cubic potassium silicofluoride in Fm-3m by r2SCAN -> highest phonon frequency 807 cm-1, highest longitudinal phonon frequency at gamma 807 cm-1, mean phonon frequency 317 cm-1, Debye temperature of the mean phonon frequency 608 K, widest phonon gap 132 cm-1, zero point energy 58.9 meV/atom
Rb3OI in P6_3/mmc by r2SCAN+rVV10 -> highest phonon frequency 320 cm-1, mean phonon frequency 102 cm-1, Debye temperature of the mean phonon frequency 195 K, widest phonon gap 54 cm-1, zero point energy 18.9 meV/atom, isochoric specific heat at 298 K 0.303 J/(g K)